{"compound": "La3PSe6", "space_group": "Cmc21", "method": "r²SCAN+rVV10", "remark": "without LO-TO splitting", "highest zone-center phonon frequency [cm⁻¹]": 340}
{"compound": "RbAu3Se2", "space_group": "P-3m1, no. 164", "method": "r²SCAN and r²SCAN+rVV10", "electronic permittivity": 6.59, "ionic permittivity": 2.67, "refractive index": 2.57, "birefringence": 0.368, "reflectance below the gap": 0.193, "electronic polarisability [Å³ per formula unit]": 25.9}